Calculated properties

Compound & Symmetry & Theory & VB1–VB2 splitting [eV] \\
\hline
Na2MgThS4 & P2/m & r²SCAN & 0.08 \\
LiTlPb2Cl6 & R3 & r2SCAN+rVV10 & 0.37 \\